Relaxed structures from a DFT study of the C vacancy at the Si core of the Frank partial of vacancy type in SiC (P63mc)

They can include metastable forms and reference structures, such as a clean host or a free molecule. Learned potentials proposed many of the starting structures, and made any amorphous part.

The defect in the dipole's cell (C359Si360, charge -1, net moment 1 μB), relaxed in r2SCAN:
719
Lattice="15.9459 -19.0004 0.0069 16.0182 19.0004 0.1043 0 0 12.3107" pbc="T T T"
C 15.938 -9.072 0.032
Si 14.178 -8.369 0.028
C 14.193 -6.491 0.047
Si 10.659 -5.578 0.022
Si 24.8 -8.027 0.066
C 19.476 -6.55 0.057
Si 15.979 -5.931 0.057
C 16.024 -4.061 0.082
C 21.236 -4.012 0.064
C 10.706 -3.712 0.062
Si 17.788 -3.437 0.077
Si 12.545 -3.338 0.089
C 17.86 -1.566 0.095
Si 16.124 -0.936 0.118
C 16.113 0.929 0.133
C 21.392 0.915 0.104
Si 19.595 1.546 0.112
C 8.988 2.866 0.115
Si 26.561 3.297 0.115
C 14.29 3.412 0.141
C 19.503 3.413 0.117
Si 10.732 3.75 0.143
Si 21.268 3.954 0.112
Si 16.031 4.057 0.124
C 10.69 5.609 0.109
Si 7.122 5.751 0.065
C 21.286 5.825 0.109
C 16.01 5.932 0.108
Si 23.088 6.292 0.115
Si 12.459 6.381 0.109
Si 17.774 6.568 0.103
C 7.131 7.659 0.064
C 12.469 8.26 0.093
C 17.769 8.461 0.091
Si 10.662 8.692 0.085
Si 15.994 9.08 0.09
C 10.664 10.574 0.068
C 12.685 -1.512 0.161
Si 10.976 -0.87 0.218
Si 14.382 1.551 0.171
C 24.723 2.881 0.215
C 11.038 0.919 0.275
Si 9.219 1.024 0.389
Si 25.051 0.953 0.399
Si 6.357 0.228 1.228
C 7.998 -3.324 1.412
Si 4.46 -2.308 1.431
C 4.498 -0.358 1.36
C 16.798 -16.75 1.497
C 18.627 -14.197 1.531
C 13.256 -14.02 1.53
Si 15.047 -13.477 1.532
C 9.732 -11.117 1.541
Si 13.288 -10.829 1.55
C 7.946 -8.4 1.519
Si 11.513 -8.155 1.549
C 6.166 -5.682 1.488
Si 7.97 -5.232 1.473
C 2.633 -2.903 1.463
Si 24.073 -0.931 1.486
Si 0.803 0.326 1.459
Si 27.282 0.632 1.498
C 6.354 2.286 1.484
Si 2.674 2.88 1.485
Si 20.413 -13.515 1.552
C 15.051 -11.563 1.552
C 20.407 -11.585 1.575
Si 18.612 -10.993 1.565
C 18.6 -9.095 1.579
C 13.267 -8.935 1.561
C 23.927 -8.739 1.601
Si 16.831 -8.456 1.576
Si 22.123 -8.292 1.591
C 16.842 -6.567 1.594
C 22.124 -6.421 1.596
C 11.517 -6.271 1.561
Si 18.607 -5.935 1.597
Si 13.337 -5.835 1.587
Si 23.873 -5.673 1.598
C 18.639 -4.064 1.613
C 13.393 -3.985 1.623
C 23.854 -3.839 1.593
Si 15.178 -3.419 1.626
Si 20.389 -3.401 1.605
Si 9.816 -3.014 1.604
Si 25.477 -2.852 1.58
C 29.116 -2.924 1.599
C 20.474 -1.541 1.613
Si 18.719 -0.936 1.631
C 30.917 -0.301 1.59
C 18.684 0.928 1.629
Si 29.229 3.053 1.631
Si 8.04 3.311 1.629
C 8.033 5.222 1.616
C 18.642 5.929 1.642
Si 25.755 5.977 1.644
Si 9.779 6.104 1.641
Si 15.127 6.539 1.645
Si 20.421 6.495 1.639
C 9.8 7.989 1.625
Si 7.985 8.383 1.605
C 15.123 8.427 1.631
C 20.42 8.381 1.63
Si 23.997 8.706 1.635
Si 13.33 8.95 1.629
Si 18.659 9.072 1.627
C 13.319 10.851 1.613
C 18.644 10.972 1.614
Si 11.51 11.316 1.605
Si 22.205 11.405 1.615
Si 16.861 11.633 1.612
C 11.495 13.234 1.596
C 16.845 13.556 1.598
Si 13.219 14.101 1.598
Si 18.642 14.171 1.59
Si 14.979 16.76 1.586
C 15.269 -1.554 1.659
Si 13.544 -0.915 1.696
C 13.56 0.927 1.722
Si 16.951 1.562 1.657
C 27.43 2.58 1.655
C 11.677 3.324 1.692
C 22.099 3.336 1.675
C 16.892 3.439 1.661
Si 23.897 3.724 1.69
Si 13.408 3.993 1.677
Si 18.642 4.052 1.65
C 23.942 5.595 1.65
C 13.371 5.845 1.651
C 9.947 -1.181 1.788
Si 11.823 1.508 1.787
Si 22.159 1.489 1.757
C 8.762 -0.071 2.039
C 7.284 -0.565 2.611
Si 7.182 -2.516 2.906
Si 3.572 0.305 2.935
Si 15.888 -16.095 3.045
C 8.832 -5.958 3.03
Si 5.315 -4.953 3.02
C 5.348 -3.007 2.98
C 1.729 -0.325 2.983
C 3.595 2.238 3.014
Si 5.41 2.909 3.033
C 14.062 -16.684 3.055
C 15.925 -14.169 3.067
Si 17.721 -13.553 3.074
Si 12.387 -13.301 3.074
C 17.723 -11.635 3.098
C 12.387 -11.387 3.087
Si 15.947 -10.967 3.096
Si 21.269 -10.879 3.12
Si 10.638 -10.58 3.08
C 15.937 -9.072 3.111
C 21.255 -8.99 3.124
C 10.601 -8.686 3.083
Si 14.178 -8.369 3.105
Si 19.476 -8.429 3.121
Si 24.798 -8.023 3.139
Si 8.847 -7.86 3.057
C 14.193 -6.49 3.124
C 19.482 -6.541 3.134
C 24.798 -6.15 3.135
Si 15.979 -5.93 3.135
Si 21.238 -5.852 3.135
Si 10.659 -5.578 3.099
Si 26.511 -5.229 3.13
C 21.252 -3.986 3.142
C 10.706 -3.712 3.14
Si 22.987 -3.276 3.127
C 26.469 -3.287 3.12
Si 28.146 -2.306 3.126
C 23.132 -1.369 3.127
C 28.028 -0.242 3.113
Si 29.96 0.369 3.123
C 5.389 4.874 3.083
Si 7.122 5.751 3.143
C 7.131 7.66 3.141
C 10.663 10.576 3.144
Si 14.176 11.561 3.149
C 14.149 13.501 3.137
C 19.531 13.502 3.132
Si 15.931 14.191 3.135
C 15.908 16.119 3.123
Si 17.732 16.75 3.106
C 16.025 -4.06 3.16
Si 17.789 -3.436 3.156
Si 12.545 -3.338 3.166
C 17.862 -1.563 3.174
C 12.686 -1.512 3.239
Si 16.125 -0.933 3.196
Si 21.314 -0.905 3.167
C 16.114 0.932 3.208
C 21.159 0.915 3.197
Si 14.382 1.552 3.247
Si 19.47 1.553 3.188
C 8.989 2.866 3.193
Si 26.548 3.313 3.201
C 14.289 3.412 3.217
C 19.476 3.425 3.194
Si 10.733 3.75 3.221
Si 21.239 3.989 3.198
Si 16.029 4.057 3.201
C 26.607 5.238 3.181
C 10.69 5.61 3.187
C 21.275 5.848 3.183
C 16.01 5.932 3.186
Si 23.081 6.303 3.186
Si 12.459 6.381 3.187
Si 17.773 6.569 3.181
C 23.082 8.185 3.174
C 12.469 8.261 3.171
C 17.77 8.463 3.169
Si 10.661 8.693 3.162
Si 21.326 8.943 3.168
Si 15.994 9.08 3.167
C 21.307 10.837 3.156
C 15.975 10.984 3.153
Si 19.541 11.581 3.151
Si 10.977 -0.87 3.296
C 24.706 3.094 3.256
C 11.039 0.919 3.352
Si 9.22 1.024 3.466
Si 24.123 1.374 3.538
Si 6.357 0.228 4.305
C 4.498 -0.359 4.437
C 7.999 -3.324 4.49
C 2.632 -2.904 4.54
Si 4.46 -2.309 4.509
Si 0.791 0.325 4.532
C 16.794 -16.752 4.575
C 18.626 -14.199 4.608
C 13.24 -14.039 4.609
Si 15.037 -13.489 4.61
Si 20.412 -13.516 4.629
C 15.047 -11.57 4.629
C 9.735 -11.106 4.619
Si 18.612 -10.993 4.642
Si 13.288 -10.826 4.628
C 13.267 -8.933 4.639
C 7.945 -8.398 4.597
Si 11.513 -8.154 4.627
C 11.517 -6.27 4.639
C 6.166 -5.681 4.566
Si 7.97 -5.232 4.551
C 6.354 2.286 4.561
Si 2.672 2.878 4.563
C 20.406 -11.585 4.651
C 18.6 -9.094 4.655
C 23.926 -8.738 4.675
Si 16.831 -8.455 4.654
Si 22.12 -8.297 4.667
C 16.842 -6.567 4.671
C 22.116 -6.43 4.673
Si 18.608 -5.935 4.675
Si 13.337 -5.835 4.665
Si 23.861 -5.691 4.672
C 18.64 -4.064 4.691
C 13.393 -3.985 4.701
C 23.832 -3.87 4.67
Si 15.178 -3.418 4.703
Si 20.391 -3.403 4.688
Si 9.816 -3.014 4.682
Si 25.483 -2.949 4.674
C 29.104 -2.919 4.668
C 15.269 -1.553 4.737
C 20.47 -1.549 4.704
Si 24.203 -1.084 4.694
Si 18.714 -0.934 4.717
C 30.89 -0.302 4.659
Si 27.158 0.544 4.684
C 18.648 0.929 4.733
Si 22.077 1.528 4.704
C 27.374 2.519 4.72
Si 29.193 3.024 4.703
Si 8.04 3.31 4.707
C 16.884 3.441 4.743
C 22.069 3.385 4.741
Si 18.633 4.056 4.735
C 8.033 5.222 4.694
C 23.934 5.648 4.742
C 13.372 5.845 4.729
C 18.64 5.933 4.724
Si 25.758 5.993 4.724
Si 9.78 6.104 4.718
Si 15.127 6.539 4.723
Si 20.419 6.503 4.724
C 9.8 7.989 4.703
Si 7.985 8.383 4.681
C 15.123 8.427 4.709
C 20.42 8.387 4.71
Si 23.996 8.708 4.715
Si 13.33 8.95 4.706
Si 18.659 9.074 4.706
C 13.317 10.851 4.689
C 18.644 10.973 4.692
Si 11.508 11.317 4.679
Si 22.204 11.406 4.693
Si 16.86 11.634 4.689
C 11.49 13.238 4.665
C 16.844 13.556 4.675
Si 13.214 14.103 4.671
Si 18.641 14.171 4.668
Si 14.969 16.76 4.658
Si 13.544 -0.915 4.773
C 25.242 0.467 4.757
C 13.56 0.928 4.8
Si 16.93 1.563 4.752
C 11.676 3.324 4.77
Si 23.869 3.804 4.783
Si 13.408 3.993 4.755
C 9.948 -1.181 4.865
Si 11.823 1.509 4.864
C 8.763 -0.071 5.117
C 7.284 -0.564 5.689
Si 7.182 -2.516 5.984
Si 3.57 0.304 6.01
C 14.051 -16.692 6.129
Si 15.88 -16.099 6.121
C 15.921 -14.173 6.144
Si 8.846 -7.861 6.136
C 8.832 -5.959 6.109
Si 5.315 -4.954 6.098
C 5.348 -3.008 6.057
C 1.725 -0.326 6.055
C 3.594 2.237 6.091
Si 5.409 2.908 6.11
Si 17.718 -13.556 6.151
Si 12.387 -13.302 6.152
C 17.722 -11.636 6.175
C 12.389 -11.387 6.165
Si 15.946 -10.97 6.172
Si 21.268 -10.881 6.198
Si 10.639 -10.578 6.16
C 15.937 -9.074 6.187
C 21.254 -8.993 6.201
C 10.601 -8.685 6.163
Si 14.178 -8.369 6.184
Si 19.474 -8.432 6.199
Si 24.799 -8.029 6.215
C 14.193 -6.49 6.202
C 19.479 -6.545 6.212
C 24.797 -6.158 6.209
Si 15.979 -5.93 6.213
Si 21.235 -5.861 6.215
Si 10.659 -5.578 6.177
Si 26.517 -5.247 6.215
C 16.024 -4.06 6.237
C 21.247 -4 6.223
C 10.706 -3.712 6.218
Si 17.789 -3.437 6.234
Si 12.546 -3.338 6.244
Si 22.984 -3.306 6.22
C 26.485 -3.321 6.212
Si 28.154 -2.318 6.212
C 23.14 -1.415 6.228
Si 21.34 -0.907 6.236
C 28.057 -0.268 6.213
Si 29.958 0.355 6.208
C 21.223 0.916 6.239
C 5.389 4.873 6.16
Si 7.122 5.751 6.22
C 7.131 7.659 6.218
C 12.47 8.26 6.248
C 17.77 8.464 6.248
Si 10.662 8.692 6.239
Si 15.994 9.08 6.246
C 10.664 10.574 6.221
C 21.306 10.84 6.235
C 15.975 10.984 6.23
Si 14.175 11.56 6.226
Si 19.541 11.582 6.229
C 14.147 13.501 6.211
C 19.53 13.503 6.21
Si 15.929 14.19 6.21
C 15.905 16.118 6.196
Si 17.73 16.75 6.181
C 17.858 -1.566 6.254
C 12.686 -1.511 6.317
Si 16.122 -0.934 6.277
C 16.101 0.931 6.297
Si 19.505 1.549 6.264
Si 14.375 1.552 6.33
C 8.989 2.866 6.271
C 24.707 3.092 6.306
Si 26.545 3.314 6.266
C 14.287 3.413 6.297
C 19.479 3.423 6.273
Si 10.733 3.75 6.299
Si 21.239 3.989 6.282
Si 16.027 4.059 6.282
C 26.609 5.242 6.258
C 10.691 5.609 6.264
C 16.009 5.933 6.265
C 21.274 5.852 6.269
Si 23.076 6.32 6.279
Si 12.46 6.38 6.265
Si 17.773 6.57 6.262
C 23.079 8.197 6.258
Si 21.324 8.947 6.25
Si 10.977 -0.869 6.374
C 11.041 0.919 6.431
Si 24.451 1.258 6.413
Si 9.221 1.024 6.544
Si 6.357 0.228 7.382
C 4.498 -0.359 7.512
C 6.166 -5.682 7.644
Si 7.97 -5.232 7.629
C 7.998 -3.324 7.567
C 2.632 -2.904 7.616
Si 4.46 -2.309 7.585
Si 0.797 0.323 7.607
C 6.354 2.286 7.638
Si 2.671 2.878 7.639
C 16.793 -16.753 7.65
C 18.625 -14.2 7.685
C 13.242 -14.04 7.686
Si 15.037 -13.49 7.688
Si 20.412 -13.516 7.707
C 15.047 -11.571 7.708
C 20.406 -11.587 7.729
C 9.735 -11.11 7.696
Si 18.611 -10.995 7.719
Si 13.289 -10.827 7.706
C 18.599 -9.096 7.733
C 13.267 -8.934 7.718
Si 16.83 -8.457 7.731
C 7.946 -8.399 7.678
Si 22.12 -8.302 7.745
Si 11.513 -8.154 7.706
C 16.841 -6.568 7.749
C 11.517 -6.271 7.717
Si 13.337 -5.835 7.743
C 29.114 -2.932 7.748
C 30.909 -0.306 7.734
Si 22.197 1.479 7.74
C 11.495 13.225 7.748
Si 13.218 14.096 7.75
Si 18.641 14.171 7.745
Si 14.976 16.756 7.736
C 23.927 -8.743 7.753
C 22.116 -6.437 7.752
Si 18.607 -5.936 7.753
Si 23.865 -5.705 7.752
C 18.639 -4.065 7.769
C 13.393 -3.985 7.779
C 23.839 -3.891 7.754
Si 15.177 -3.418 7.781
Si 20.39 -3.404 7.763
Si 9.816 -3.014 7.76
Si 25.484 -2.957 7.754
C 15.267 -1.554 7.817
C 20.475 -1.549 7.771
Si 24.215 -1.079 7.782
Si 18.72 -0.936 7.791
Si 27.197 0.521 7.787
C 18.664 0.926 7.803
Si 16.941 1.561 7.827
C 27.381 2.515 7.793
Si 29.195 3.021 7.78
Si 8.04 3.31 7.784
C 11.677 3.324 7.849
C 22.095 3.348 7.803
C 16.888 3.44 7.821
Si 23.885 3.771 7.846
Si 13.408 3.993 7.835
Si 18.638 4.053 7.813
C 8.033 5.222 7.771
C 23.94 5.628 7.819
C 13.372 5.845 7.808
C 18.641 5.93 7.803
Si 25.759 5.987 7.802
Si 9.78 6.103 7.796
Si 15.127 6.539 7.803
Si 20.42 6.5 7.806
C 9.801 7.988 7.78
Si 7.986 8.38 7.758
C 15.125 8.426 7.787
C 20.42 8.385 7.791
Si 23.997 8.706 7.798
Si 13.331 8.948 7.784
Si 18.659 9.073 7.786
C 13.32 10.848 7.767
C 18.644 10.973 7.77
Si 11.511 11.31 7.759
Si 22.204 11.405 7.772
Si 16.86 11.633 7.767
C 16.843 13.555 7.751
C 9.947 -1.181 7.943
Si 13.543 -0.915 7.853
C 25.3 0.447 7.893
C 13.561 0.927 7.885
Si 11.824 1.508 7.945
C 8.762 -0.071 8.194
C 7.283 -0.564 8.766
C 5.348 -3.007 9.134
Si 7.181 -2.516 9.061
C 1.734 -0.325 9.131
Si 3.573 0.305 9.086
C 14.059 -16.694 9.205
Si 15.884 -16.098 9.198
C 15.923 -14.172 9.222
Si 17.72 -13.555 9.229
Si 12.387 -13.306 9.229
C 12.388 -11.389 9.242
Si 10.638 -10.583 9.238
C 10.601 -8.687 9.241
Si 8.848 -7.861 9.214
C 8.832 -5.959 9.187
Si 5.314 -4.953 9.175
C 3.595 2.238 9.168
Si 5.41 2.909 9.187
C 5.39 4.874 9.238
C 17.722 -11.636 9.253
Si 15.946 -10.97 9.25
Si 21.268 -10.882 9.276
C 15.937 -9.075 9.265
C 21.254 -8.996 9.279
Si 14.178 -8.37 9.262
Si 19.474 -8.433 9.276
Si 24.802 -8.036 9.294
C 14.193 -6.491 9.28
C 19.478 -6.547 9.29
C 24.803 -6.17 9.288
Si 15.979 -5.931 9.29
Si 21.234 -5.864 9.292
Si 10.659 -5.578 9.255
Si 26.521 -5.251 9.294
C 16.024 -4.061 9.315
C 21.245 -4.001 9.3
C 10.706 -3.712 9.295
Si 17.788 -3.437 9.311
Si 12.545 -3.338 9.322
Si 22.986 -3.317 9.295
C 26.493 -3.324 9.29
Si 28.171 -2.327 9.29
C 17.859 -1.565 9.329
C 23.143 -1.428 9.297
Si 21.343 -0.91 9.304
C 28.122 -0.279 9.286
Si 29.99 0.352 9.284
C 21.231 0.91 9.281
Si 19.527 1.544 9.328
C 8.988 2.866 9.348
Si 26.555 3.301 9.342
C 19.491 3.417 9.347
Si 21.26 3.965 9.344
C 26.612 5.233 9.335
C 10.69 5.609 9.342
Si 7.122 5.751 9.298
C 21.282 5.833 9.344
C 16.011 5.931 9.344
Si 12.459 6.38 9.343
Si 17.774 6.567 9.34
C 7.132 7.658 9.296
C 23.083 8.177 9.34
C 12.471 8.258 9.326
C 17.77 8.461 9.326
Si 10.664 8.689 9.318
Si 21.328 8.94 9.329
Si 15.994 9.079 9.324
C 10.667 10.57 9.301
C 21.308 10.836 9.313
C 15.976 10.983 9.308
Si 14.176 11.558 9.304
Si 19.542 11.58 9.307
C 14.15 13.498 9.291
C 19.531 13.502 9.288
Si 15.932 14.189 9.288
C 15.911 16.117 9.274
Si 17.734 16.75 9.258
C 12.684 -1.512 9.395
Si 16.125 -0.935 9.353
C 16.122 0.931 9.379
Si 14.387 1.551 9.411
C 24.723 3.066 9.387
C 14.291 3.412 9.377
Si 10.732 3.75 9.377
Si 16.032 4.056 9.361
Si 23.087 6.288 9.361
Si 10.976 -0.87 9.452
C 11.038 0.919 9.509
Si 24.453 1.233 9.491
Si 9.219 1.024 9.622
Si 6.357 0.228 10.46
C 7.998 -3.324 10.645
C 4.498 -0.358 10.591
C 16.8 -16.751 10.728
C 6.166 -5.682 10.722
Si 7.97 -5.232 10.706
C 2.633 -2.903 10.695
Si 4.46 -2.308 10.664
Si 0.81 0.324 10.685
C 6.353 2.286 10.716
Si 2.674 2.88 10.717
C 18.628 -14.198 10.763
C 13.243 -14.041 10.764
Si 15.039 -13.489 10.766
Si 20.413 -13.515 10.785
C 15.047 -11.57 10.786
C 20.407 -11.585 10.808
C 9.731 -11.12 10.773
Si 18.612 -10.995 10.797
Si 13.287 -10.829 10.784
C 18.6 -9.096 10.81
C 13.267 -8.936 10.796
C 23.928 -8.741 10.834
Si 16.831 -8.456 10.808
C 7.946 -8.401 10.754
Si 22.119 -8.304 10.822
Si 11.513 -8.156 10.784
C 16.841 -6.568 10.826
C 22.115 -6.441 10.829
C 11.517 -6.272 10.795
Si 18.607 -5.937 10.83
Si 13.336 -5.835 10.821
Si 23.865 -5.718 10.827
C 18.638 -4.065 10.846
C 23.839 -3.912 10.825
Si 20.388 -3.403 10.839
Si 9.816 -3.014 10.838
Si 25.482 -2.973 10.828
C 29.124 -2.932 10.827
C 20.466 -1.543 10.843
Si 24.208 -1.112 10.843
C 30.937 -0.303 10.811
Si 27.261 0.492 10.829
Si 22.212 1.467 10.755
C 8.033 5.222 10.849
Si 7.986 8.381 10.838
C 13.319 10.85 10.846
C 18.645 10.971 10.848
Si 11.51 11.314 10.84
Si 22.205 11.405 10.849
Si 16.861 11.632 10.845
C 11.495 13.232 10.833
C 16.844 13.555 10.83
Si 13.221 14.097 10.83
Si 18.641 14.171 10.823
Si 14.986 16.758 10.815
C 13.393 -3.986 10.856
Si 15.177 -3.419 10.858
C 15.268 -1.555 10.893
Si 13.543 -0.916 10.929
Si 18.72 -0.937 10.865
C 25.378 0.363 10.925
C 18.711 0.927 10.894
Si 16.968 1.561 10.912
C 27.393 2.501 10.873
Si 29.205 3.021 10.857
Si 8.039 3.31 10.862
C 11.676 3.324 10.926
C 22.103 3.326 10.879
C 16.898 3.438 10.9
Si 23.904 3.688 10.941
Si 13.408 3.993 10.911
Si 18.65 4.046 10.888
C 23.949 5.576 10.914
C 13.371 5.845 10.885
C 18.645 5.925 10.88
Si 25.756 5.974 10.876
Si 9.78 6.103 10.874
Si 15.126 6.539 10.879
Si 20.425 6.488 10.88
C 9.801 7.987 10.859
C 15.123 8.426 10.865
C 20.421 8.377 10.868
Si 23.998 8.704 10.872
Si 13.33 8.949 10.862
Si 18.66 9.07 10.862
C 9.947 -1.181 11.021
C 13.559 0.926 10.958
Si 11.823 1.508 11.021
C 8.761 -0.071 11.272
C 7.283 -0.565 11.844
Si 7.181 -2.515 12.139
C 5.348 -3.007 12.213
C 1.732 -0.324 12.215
Si 3.573 0.305 12.167
C 3.596 2.238 12.246
C 14.069 -16.684 12.286
Si 15.891 -16.093 12.275
C 15.928 -14.167 12.3
Si 17.723 -13.553 12.306
Si 12.385 -13.311 12.306
C 17.724 -11.634 12.33
C 12.383 -11.395 12.319
Si 15.948 -10.967 12.327
Si 10.635 -10.585 12.313
C 10.6 -8.69 12.317
Si 8.848 -7.861 12.29
C 8.832 -5.959 12.264
Si 5.315 -4.953 12.253
C 23.081 -1.487 12.316
C 28.178 -0.267 12.341
Si 5.41 2.909 12.265
C 5.39 4.874 12.316
Si 17.734 16.751 12.339
Si 21.269 -10.88 12.355
C 21.255 -8.992 12.36
Si 19.473 -8.434 12.354
C 24.801 -6.155 12.374
Si 21.23 -5.868 12.368
Si 26.518 -5.233 12.378
Si 22.973 -3.336 12.355
C 26.491 -3.294 12.374
Si 28.184 -2.315 12.365
Si 21.339 -0.922 12.374
Si 30.015 0.357 12.356
C 26.598 5.22 12.41
C 23.083 8.178 12.41
Si 21.328 8.94 12.403
C 21.308 10.836 12.389
C 15.976 10.983 12.386
Si 14.176 11.56 12.383
Si 19.542 11.58 12.384
C 14.15 13.5 12.371
C 19.531 13.502 12.366
Si 15.932 14.19 12.368
C 15.911 16.119 12.356
